Relaxed structures from a DFT study of an uncharged 180° domain wall in an SnS-type monolayer of SnGeS2 (Ge and S above, Sn and S below)

They can include metastable forms, forms that only their symmetry keeps from distorting, and reference structures, such as a clean host or a free molecule. Many lattices were held, and may come from another functional.

A free-standing sheet (6 Ge, 12 S and 6 Sn atoms), relaxed in r2SCAN+rVV10:
24
Lattice="4.5186 0 0 0 22.3838 0 0 0 17" pbc="T T F"
Sn 2.844 1.923 7.148
Sn 3.109 5.596 7.131
Sn 2.844 9.269 7.148
Sn 2.086 13.115 7.148
Sn 1.821 16.788 7.131
Sn 2.086 20.461 7.148
S 0.205 0 7.441
S 0.205 11.192 7.441
S 0.312 3.699 7.589
S 0.312 7.493 7.589
S 0.099 14.891 7.589
S 0.099 18.685 7.589
S 2.408 1.813 9.65
S 2.494 5.596 9.626
S 2.408 9.379 9.65
S 2.521 13.005 9.65
S 2.436 16.788 9.626
S 2.521 20.571 9.65
Ge 0.205 0 9.75
Ge 0.205 11.192 9.75
Ge 0.917 3.734 9.91
Ge 0.917 7.458 9.91
Ge 4.013 14.926 9.91
Ge 4.013 18.65 9.91

A free-standing sheet (6 Ge, 12 S and 6 Sn atoms), relaxed in r2SCAN+rVV10:
24
Lattice="4.5186 0 0 0 22.3838 0 0 0 17" pbc="T T F"
Sn 2.723 1.865 7.106
Sn 2.723 5.596 7.106
Sn 2.723 9.327 7.106
Sn 2.723 13.057 7.106
Sn 2.723 16.788 7.106
Sn 2.723 20.518 7.106
S 4.494 0 7.566
S 4.494 3.731 7.566
S 4.494 7.461 7.566
S 4.494 11.192 7.566
S 4.494 14.923 7.566
S 4.494 18.653 7.566
S 2.112 1.865 9.614
S 2.112 5.596 9.614
S 2.112 9.327 9.614
S 2.112 13.057 9.614
S 2.112 16.788 9.614
S 2.112 20.518 9.614
Ge 0.529 0 9.894
Ge 0.529 3.731 9.894
Ge 0.529 7.461 9.894
Ge 0.529 11.192 9.894
Ge 0.529 14.923 9.894
Ge 0.529 18.653 9.894

A free-standing sheet (6 Ge, 12 S and 6 Sn atoms), relaxed in r2SCAN+rVV10:
24
Lattice="4.5186 0 0 0 22.3838 0 0 0 17" pbc="T T F"
Sn 2.953 1.947 7.064
Sn 3.13 5.643 7.085
Sn 1.977 13.139 7.064
Sn 1.799 16.834 7.085
Sn 3.01 9.368 7.156
Sn 1.919 20.56 7.156
S 0.37 3.732 7.492
S 0.04 14.924 7.492
S 0.364 7.499 7.564
S 0.047 18.691 7.564
S 0.355 11.155 7.673
S 0.056 22.346 7.673
S 2.532 1.894 9.558
S 2.498 5.58 9.581
S 2.398 13.086 9.558
S 2.432 16.772 9.581
S 2.534 9.277 9.683
S 2.395 20.469 9.683
Ge 0.869 3.714 9.831
Ge 4.06 14.906 9.831
Ge 0.925 7.423 9.89
Ge 4.005 18.614 9.89
Ge 0.897 11.112 9.962
Ge 4.033 22.304 9.962

A free-standing sheet (6 Ge, 12 S and 6 Sn atoms), relaxed in r2SCAN+rVV10:
24
Lattice="4.5186 0 0 0 22.3838 0 0 0 17" pbc="T T F"
Sn 3.071 5.59 7.097
Sn 3.071 9.333 7.097
Sn 1.858 16.782 7.097
Sn 1.858 20.525 7.097
Sn 2.465 1.865 7.193
Sn 2.465 13.057 7.193
S 0.34 7.461 7.516
S 0.071 18.653 7.516
S 0.133 0.051 7.568
S 0.278 3.679 7.568
S 0.278 11.243 7.568
S 0.133 14.871 7.568
S 2.466 5.613 9.599
S 2.466 9.31 9.599
S 2.464 16.805 9.599
S 2.464 20.502 9.599
S 2.465 1.865 9.706
S 2.465 13.057 9.706
Ge 0.813 3.768 9.873
Ge 0.887 7.461 9.851
Ge 0.813 11.154 9.873
Ge 4.117 14.96 9.873
Ge 4.042 18.653 9.851
Ge 4.117 22.346 9.873

A free-standing sheet (10 Ge, 20 S and 10 Sn atoms), relaxed in r2SCAN+rVV10:
40
Lattice="4.5186 0 0 0 37.3063 0 0 0 17" pbc="T T F"
Sn 3.116 5.602 7.103
Sn 3.12 9.327 7.055
Sn 3.116 13.052 7.103
Sn 1.813 24.255 7.103
Sn 1.809 27.98 7.055
Sn 1.813 31.705 7.103
Sn 2.844 1.925 7.19
Sn 2.844 16.728 7.19
Sn 2.086 20.578 7.19
Sn 2.086 35.382 7.19
S 0.205 0 7.491
S 0.372 7.464 7.518
S 0.372 11.189 7.518
S 0.205 18.653 7.491
S 0.038 26.117 7.518
S 0.038 29.842 7.518
S 0.313 3.703 7.611
S 0.313 14.95 7.611
S 0.098 22.356 7.611
S 0.098 33.603 7.611
S 2.503 5.637 9.603
S 2.509 9.327 9.562
S 2.503 13.016 9.603
S 2.426 24.291 9.603
S 2.421 27.98 9.562
S 2.426 31.669 9.603
S 2.408 1.832 9.693
S 2.408 16.821 9.693
S 2.522 20.485 9.693
S 2.522 35.474 9.693
Ge 0.205 0 9.796
Ge 0.205 18.653 9.796
Ge 0.925 3.768 9.925
Ge 0.916 7.484 9.855
Ge 0.916 11.169 9.855
Ge 0.925 14.885 9.925
Ge 4.004 22.421 9.925
Ge 4.013 26.137 9.855
Ge 4.013 29.822 9.855
Ge 4.004 33.538 9.925

A free-standing sheet (10 Ge, 20 S and 10 Sn atoms), relaxed in r2SCAN+rVV10:
40
Lattice="4.5186 0 0 0 37.3063 0 0 0 17" pbc="T T F"
Sn 2.724 1.865 7.107
Sn 2.724 5.596 7.107
Sn 2.724 9.327 7.107
Sn 2.724 13.057 7.107
Sn 2.724 16.788 7.107
Sn 2.724 20.518 7.107
Sn 2.724 24.249 7.107
Sn 2.724 27.98 7.107
Sn 2.724 31.71 7.107
Sn 2.724 35.441 7.107
S 4.495 0 7.566
S 4.495 3.731 7.566
S 4.495 7.461 7.566
S 4.495 11.192 7.566
S 4.495 14.923 7.566
S 4.495 18.653 7.566
S 4.495 22.384 7.566
S 4.495 26.114 7.566
S 4.495 29.845 7.566
S 4.495 33.576 7.566
S 2.112 1.865 9.613
S 2.112 5.596 9.613
S 2.112 9.327 9.613
S 2.112 13.057 9.613
S 2.112 16.788 9.613
S 2.112 20.518 9.613
S 2.112 24.249 9.613
S 2.112 27.98 9.613
S 2.112 31.71 9.613
S 2.112 35.441 9.613
Ge 0.529 0 9.894
Ge 0.529 3.731 9.894
Ge 0.529 7.461 9.894
Ge 0.529 11.192 9.894
Ge 0.529 14.923 9.894
Ge 0.529 18.653 9.894
Ge 0.529 22.384 9.894
Ge 0.529 26.114 9.894
Ge 0.529 29.845 9.894
Ge 0.529 33.576 9.894

A free-standing sheet (10 Ge, 20 S and 10 Sn atoms), relaxed in r2SCAN+rVV10:
40
Lattice="4.5186 0 0 0 37.3063 0 0 0 17" pbc="T T F"
Sn 3.13 5.619 7.042
Sn 3.142 9.354 7.013
Sn 1.799 24.273 7.042
Sn 1.788 28.007 7.013
Sn 2.946 1.917 7.14
Sn 3.144 13.086 7.092
Sn 1.983 20.57 7.14
Sn 1.785 31.739 7.092
Sn 3.022 16.813 7.233
Sn 1.907 35.466 7.233
S 0.37 3.72 7.503
S 0.39 7.48 7.462
S 0.392 11.208 7.499
S 0.041 22.373 7.503
S 0.02 26.133 7.462
S 0.019 29.862 7.499
S 0.368 14.948 7.618
S 0.043 33.602 7.618
S 0.338 18.615 7.778
S 0.072 37.269 7.778
S 2.498 5.632 9.539
S 2.531 9.327 9.521
S 2.432 24.285 9.539
S 2.398 27.98 9.521
S 2.553 1.931 9.64
S 2.532 13.009 9.598
S 2.376 20.584 9.64
S 2.398 31.662 9.598
Ge 0.872 3.758 9.839
Ge 0.933 7.488 9.798
Ge 0.941 11.162 9.833
S 2.537 16.71 9.757
Ge 4.058 22.411 9.839
Ge 3.997 26.142 9.798
Ge 3.988 29.815 9.833
S 2.392 35.363 9.757
Ge 0.935 14.84 9.94
Ge 3.995 33.494 9.94
Ge 0.918 18.567 10.054
Ge 4.011 37.22 10.054

A free-standing sheet (10 Ge, 20 S and 10 Sn atoms), relaxed in r2SCAN+rVV10:
40
Lattice="4.5186 0 0 0 37.3063 0 0 0 17" pbc="T T F"
Sn 3.11 9.324 7.032
Sn 3.11 13.06 7.032
Sn 1.819 27.977 7.032
Sn 1.819 31.713 7.032
Sn 3.073 5.588 7.138
Sn 3.073 16.796 7.138
Sn 1.857 24.241 7.138
Sn 1.857 35.449 7.138
Sn 2.465 1.865 7.267
Sn 2.465 20.518 7.267
S 0.352 7.457 7.52
S 0.36 11.192 7.476
S 0.352 14.927 7.52
S 0.059 26.11 7.52
S 0.051 29.845 7.476
S 0.059 33.58 7.52
S 0.132 0.05 7.632
S 0.279 3.681 7.632
S 0.279 18.703 7.632
S 0.132 22.334 7.632
S 2.499 9.351 9.539
S 2.499 13.033 9.539
S 2.431 28.004 9.539
S 2.431 31.686 9.539
S 2.467 5.649 9.638
S 2.467 16.735 9.638
S 2.462 24.302 9.638
S 2.462 35.388 9.638
S 2.465 1.865 9.78
Ge 0.909 11.192 9.811
S 2.465 20.518 9.78
Ge 4.021 29.845 9.811
Ge 0.822 3.789 9.931
Ge 0.9 7.518 9.853
Ge 0.9 14.866 9.853
Ge 0.822 18.595 9.931
Ge 4.108 22.442 9.931
Ge 4.029 26.171 9.853
Ge 4.029 33.519 9.853
Ge 4.108 37.248 9.931

A free-standing sheet (6 Ge, 12 S and 6 Sn atoms), relaxed in PBEsol:
24
Lattice="4.1431 0 0 0 23.172 0 0 0 17" pbc="T T F"
Sn 2.331 1.945 7.186
Sn 2.424 5.793 7.191
Sn 2.331 9.641 7.186
Sn 2.188 13.531 7.186
Sn 2.095 17.379 7.191
Sn 2.188 21.227 7.186
S 0.188 0 7.413
S 0.188 11.586 7.413
S 0.247 3.866 7.488
S 0.247 7.72 7.488
S 0.13 15.452 7.488
S 0.13 19.306 7.488
S 2.22 1.902 9.725
S 2.236 5.793 9.738
S 2.22 9.684 9.725
S 2.3 13.488 9.725
S 2.284 17.379 9.738
S 2.3 21.27 9.725
Ge 0.188 0 9.763
Ge 0.581 3.859 9.836
Ge 0.581 7.727 9.836
Ge 0.188 11.586 9.763
Ge 3.939 15.445 9.836
Ge 3.939 19.313 9.836

A free-standing sheet (6 Ge, 12 S and 6 Sn atoms), relaxed in PBEsol:
24
Lattice="4.1431 0 0 0 23.172 0 0 0 17" pbc="T T F"
Sn 2.36 1.931 7.157
Sn 2.36 5.793 7.157
Sn 2.36 9.655 7.157
Sn 2.36 13.517 7.157
Sn 2.36 17.379 7.157
Sn 2.36 21.241 7.157
S 0.073 0 7.49
S 0.073 3.862 7.49
S 0.073 7.724 7.49
S 0.073 11.586 7.49
S 0.073 15.448 7.49
S 0.073 19.31 7.49
S 2.047 1.931 9.702
S 2.047 5.793 9.702
S 2.047 9.655 9.702
S 2.047 13.517 9.702
S 2.047 17.379 9.702
S 2.047 21.241 9.702
Ge 0.416 0 9.843
Ge 0.416 3.862 9.843
Ge 0.416 7.724 9.843
Ge 0.416 11.586 9.843
Ge 0.416 15.448 9.843
Ge 0.416 19.31 9.843

A free-standing sheet (6 Ge, 12 S and 6 Sn atoms), relaxed in PBEsol:
24
Lattice="4.1431 0 0 0 23.172 0 0 0 17" pbc="T T F"
Sn 2.26 1.931 7.197
Sn 2.4 5.802 7.182
Sn 2.4 9.646 7.182
Sn 2.26 13.517 7.197
Sn 2.119 17.388 7.182
Sn 2.119 21.232 7.182
S 0.231 3.869 7.45
S 0.25 7.724 7.488
S 0.231 11.579 7.45
S 0.146 15.455 7.45
S 0.127 19.31 7.488
S 0.146 23.165 7.45
S 2.26 1.931 9.733
S 2.22 5.786 9.728
S 2.22 9.662 9.728
S 2.26 13.517 9.733
S 2.299 17.372 9.728
S 2.299 21.248 9.728
Ge 4.031 0 9.799
Ge 0.488 3.862 9.799
Ge 0.586 7.724 9.84
Ge 0.488 11.586 9.799
Ge 4.031 15.448 9.799
Ge 3.934 19.31 9.84

A free-standing sheet (10 Ge, 20 S and 10 Sn atoms), relaxed in PBEsol:
40
Lattice="4.1431 0 0 0 38.62 0 0 0 17" pbc="T T F"
Sn 2.355 1.95 7.176
Sn 2.506 5.803 7.177
Sn 2.541 9.655 7.174
Sn 2.506 13.507 7.177
Sn 2.355 17.36 7.176
Sn 2.165 21.26 7.176
Sn 2.014 25.113 7.177
Sn 1.979 28.965 7.174
Sn 2.014 32.817 7.177
Sn 2.165 36.67 7.176
S 0.188 0 7.403
S 0.188 19.31 7.403
S 0.251 3.865 7.485
S 0.269 7.724 7.497
S 0.269 11.586 7.497
S 0.251 15.445 7.485
S 0.126 23.175 7.485
S 0.108 27.034 7.497
S 0.108 30.896 7.497
S 0.126 34.755 7.485
S 2.22 1.904 9.715
S 2.245 5.799 9.722
S 2.25 9.655 9.719
S 2.245 13.511 9.722
S 2.22 17.406 9.715
S 2.3 21.214 9.715
S 2.275 25.109 9.722
S 2.27 28.965 9.719
S 2.275 32.822 9.722
S 2.3 36.716 9.715
Ge 0.188 0 9.752
Ge 0.595 3.864 9.832
Ge 0.595 15.446 9.832
Ge 0.188 19.31 9.752
Ge 3.925 23.174 9.832
Ge 3.925 34.756 9.832
Ge 0.612 7.728 9.852
Ge 0.612 11.582 9.852
Ge 3.908 27.038 9.852
Ge 3.908 30.892 9.852

A free-standing sheet (10 Ge, 20 S and 10 Sn atoms), relaxed in PBEsol:
40
Lattice="4.1431 0 0 0 38.62 0 0 0 17" pbc="T T F"
Sn 2.36 1.931 7.157
Sn 2.36 5.793 7.157
Sn 2.36 9.655 7.157
Sn 2.36 13.517 7.157
Sn 2.36 17.379 7.157
Sn 2.36 21.241 7.157
Sn 2.36 25.103 7.157
Sn 2.36 28.965 7.157
Sn 2.36 32.827 7.157
Sn 2.36 36.689 7.157
S 0.073 0 7.49
S 0.073 3.862 7.49
S 0.073 7.724 7.49
S 0.073 11.586 7.49
S 0.073 15.448 7.49
S 0.073 19.31 7.49
S 0.073 23.172 7.49
S 0.073 27.034 7.49
S 0.073 30.896 7.49
S 0.073 34.758 7.49
S 2.047 1.931 9.702
S 2.047 5.793 9.702
S 2.047 9.655 9.702
S 2.047 13.517 9.702
S 2.047 17.379 9.702
S 2.047 21.241 9.702
S 2.047 25.103 9.702
S 2.047 28.965 9.702
S 2.047 32.827 9.702
S 2.047 36.689 9.702
Ge 0.416 0 9.843
Ge 0.416 3.862 9.843
Ge 0.416 7.724 9.843
Ge 0.416 11.586 9.843
Ge 0.416 15.448 9.843
Ge 0.416 19.31 9.843
Ge 0.416 23.172 9.843
Ge 0.416 27.034 9.843
Ge 0.416 30.896 9.843
Ge 0.416 34.758 9.843

A free-standing sheet (10 Ge, 20 S and 10 Sn atoms), relaxed in PBEsol:
40
Lattice="4.1431 0 0 0 38.62 0 0 0 17" pbc="T T F"
Sn 2.26 1.931 7.198
Sn 2.447 5.807 7.175
Sn 2.53 9.658 7.164
Sn 2.53 13.514 7.164
Sn 2.447 17.365 7.175
Sn 2.26 21.241 7.198
Sn 2.073 25.117 7.175
Sn 1.99 28.968 7.164
Sn 1.99 32.824 7.164
Sn 2.073 36.675 7.175
S 0.233 3.867 7.455
S 0.259 7.724 7.488
S 0.266 11.586 7.485
S 0.259 15.448 7.488
S 0.233 19.305 7.455
S 0.144 23.177 7.455
S 0.117 27.034 7.488
S 0.111 30.896 7.485
S 0.117 34.758 7.488
S 0.144 38.615 7.455
S 2.26 1.931 9.736
S 2.224 5.796 9.719
S 2.245 9.661 9.709
S 2.245 13.511 9.709
S 2.224 17.376 9.719
S 2.26 21.241 9.736
S 2.296 25.106 9.719
S 2.274 28.971 9.709
S 2.274 32.821 9.709
S 2.296 36.686 9.719
Ge 0.498 3.866 9.801
Ge 0.602 7.735 9.841
Ge 0.609 11.586 9.841
Ge 0.602 15.437 9.841
Ge 0.498 19.306 9.801
Ge 4.022 23.176 9.801
Ge 3.918 27.045 9.841
Ge 3.911 30.896 9.841
Ge 3.918 34.747 9.841
Ge 4.022 38.616 9.801

A free-standing sheet (6 Ge, 12 S and 6 Sn atoms), relaxed in LDA:
24
Lattice="4.078 0 0 0 22.9793 0 0 0 17" pbc="T T F"
Sn 2.286 1.928 7.176
Sn 2.361 5.745 7.179
Sn 2.286 9.562 7.176
Sn 2.163 13.418 7.176
Sn 2.087 17.234 7.179
Sn 2.163 21.051 7.176
S 0.185 0 7.439
S 0.185 11.49 7.439
S 0.234 3.834 7.511
S 0.234 7.655 7.511
S 0.137 15.324 7.511
S 0.137 19.145 7.511
S 2.192 1.89 9.708
S 2.205 5.745 9.719
S 2.192 9.599 9.708
S 2.256 13.38 9.708
S 2.244 17.234 9.719
S 2.256 21.089 9.708
Ge 0.185 0 9.778
Ge 0.546 3.828 9.846
Ge 0.546 7.662 9.846
Ge 0.185 11.49 9.778
Ge 3.902 15.317 9.846
Ge 3.902 19.151 9.846

A free-standing sheet (6 Ge, 12 S and 6 Sn atoms), relaxed in LDA:
24
Lattice="4.078 0 0 0 22.9793 0 0 0 17" pbc="T T F"
Sn 2.313 1.915 7.145
Sn 2.313 5.745 7.145
Sn 2.313 9.575 7.145
Sn 2.313 13.405 7.145
Sn 2.313 17.234 7.145
Sn 2.313 21.064 7.145
S 0.075 0 7.517
S 0.075 3.83 7.517
S 0.075 7.66 7.517
S 0.075 11.49 7.517
S 0.075 15.32 7.517
S 0.075 19.149 7.517
S 2.029 1.915 9.682
S 2.029 5.745 9.682
S 2.029 9.575 9.682
S 2.029 13.405 9.682
S 2.029 17.234 9.682
S 2.029 21.064 9.682
Ge 0.404 0 9.855
Ge 0.404 3.83 9.855
Ge 0.404 7.66 9.855
Ge 0.404 11.49 9.855
Ge 0.404 15.32 9.855
Ge 0.404 19.149 9.855

A free-standing sheet (6 Ge, 12 S and 6 Sn atoms), relaxed in LDA:
24
Lattice="4.078 0 0 0 22.9793 0 0 0 17" pbc="T T F"
Sn 2.224 1.915 7.184
Sn 2.342 5.753 7.171
Sn 2.342 9.566 7.171
Sn 2.224 13.405 7.184
Sn 2.106 17.243 7.171
Sn 2.106 21.056 7.171
S 0.219 3.836 7.474
S 0.237 7.66 7.514
S 0.219 11.483 7.474
S 0.151 15.326 7.474
S 0.133 19.149 7.514
S 0.151 22.973 7.474
S 2.224 1.915 9.713
S 2.194 5.736 9.71
S 2.194 9.584 9.71
S 2.224 13.405 9.713
S 2.255 17.226 9.71
S 2.255 21.073 9.71
Ge 4 -0.001 9.811
Ge 0.449 3.83 9.811
Ge 0.449 11.489 9.811
Ge 4 15.32 9.811
Ge 0.559 7.66 9.852
Ge 3.889 19.149 9.852

A free-standing sheet (10 Ge, 20 S and 10 Sn atoms), relaxed in LDA:
40
Lattice="4.078 0 0 0 38.2988 0 0 0 17" pbc="T T F"
Sn 2.307 1.933 7.161
Sn 2.441 5.757 7.166
Sn 2.475 9.575 7.168
Sn 2.441 13.392 7.166
Sn 2.307 17.216 7.161
Sn 2.142 21.083 7.161
Sn 2.008 24.906 7.166
Sn 1.974 28.724 7.168
Sn 2.008 32.542 7.166
Sn 2.142 36.365 7.161
S 0.185 0 7.423
S 0.185 19.149 7.423
S 0.24 3.837 7.503
S 0.255 7.662 7.532
S 0.255 11.488 7.532
S 0.24 15.313 7.503
S 0.131 22.986 7.503
S 0.115 26.811 7.532
S 0.115 30.637 7.532
S 0.131 34.462 7.503
S 2.192 1.891 9.693
S 2.213 5.747 9.704
S 2.218 9.575 9.706
S 2.213 13.403 9.704
S 2.192 17.258 9.693
S 2.257 21.041 9.693
S 2.236 24.896 9.704
S 2.23 28.724 9.706
S 2.236 32.552 9.704
S 2.257 36.408 9.693
Ge 0.185 0 9.762
Ge 0.559 3.832 9.838
Ge 0.559 15.317 9.838
Ge 0.185 19.149 9.762
Ge 3.889 22.981 9.838
Ge 3.889 34.467 9.838
Ge 0.586 7.663 9.871
Ge 0.586 11.487 9.871
Ge 3.863 26.812 9.871
Ge 3.863 30.636 9.871

A free-standing sheet (10 Ge, 20 S and 10 Sn atoms), relaxed in LDA:
40
Lattice="4.078 0 0 0 38.2988 0 0 0 17" pbc="T T F"
Sn 2.313 1.915 7.145
Sn 2.313 5.745 7.145
Sn 2.313 9.575 7.145
Sn 2.313 13.405 7.145
Sn 2.313 17.234 7.145
Sn 2.313 21.064 7.145
Sn 2.313 24.894 7.145
Sn 2.313 28.724 7.145
Sn 2.313 32.554 7.145
Sn 2.313 36.384 7.145
S 0.075 0 7.517
S 0.075 3.83 7.517
S 0.075 7.66 7.517
S 0.075 11.49 7.517
S 0.075 15.32 7.517
S 0.075 19.149 7.517
S 0.075 22.979 7.517
S 0.075 26.809 7.517
S 0.075 30.639 7.517
S 0.075 34.469 7.517
S 2.029 1.915 9.682
S 2.029 5.745 9.682
S 2.029 9.575 9.682
S 2.029 13.405 9.682
S 2.029 17.234 9.682
S 2.029 21.064 9.682
S 2.029 24.894 9.682
S 2.029 28.724 9.682
S 2.029 32.554 9.682
S 2.029 36.384 9.682
Ge 0.404 0 9.855
Ge 0.404 3.83 9.855
Ge 0.404 7.66 9.855
Ge 0.404 11.49 9.855
Ge 0.404 15.32 9.855
Ge 0.404 19.149 9.855
Ge 0.404 22.979 9.855
Ge 0.404 26.809 9.855
Ge 0.404 30.639 9.855
Ge 0.404 34.469 9.855

A free-standing sheet (10 Ge, 20 S and 10 Sn atoms), relaxed in LDA:
40
Lattice="4.078 0 0 0 38.2988 0 0 0 17" pbc="T T F"
Sn 2.224 1.915 7.18
Sn 2.388 5.762 7.161
Sn 2.468 9.58 7.158
Sn 2.468 13.4 7.158
Sn 2.388 17.218 7.161
Sn 2.224 21.064 7.18
Sn 2.061 24.911 7.161
Sn 1.981 28.729 7.158
Sn 1.981 32.549 7.158
Sn 2.061 36.367 7.161
S 0.222 3.837 7.468
S 0.248 7.663 7.517
S 0.255 11.49 7.522
S 0.248 15.317 7.517
S 0.222 19.142 7.468
S 0.148 22.987 7.468
S 0.122 26.812 7.517
S 0.116 30.639 7.522
S 0.122 34.466 7.517
S 0.148 38.291 7.468
S 2.224 1.915 9.709
S 2.196 5.743 9.699
S 2.216 9.579 9.696
S 2.216 13.4 9.696
S 2.196 17.236 9.699
S 2.224 21.064 9.709
S 2.253 24.893 9.699
S 2.233 28.729 9.696
S 2.233 32.549 9.696
S 2.253 36.385 9.699
Ge 0.46 3.835 9.804
Ge 0.46 19.144 9.804
Ge 3.988 22.984 9.804
Ge 3.988 38.294 9.804
Ge 0.578 7.669 9.856
Ge 0.585 11.49 9.862
Ge 0.578 15.31 9.856
Ge 3.871 26.819 9.856
Ge 3.864 30.639 9.862
Ge 3.871 34.46 9.856
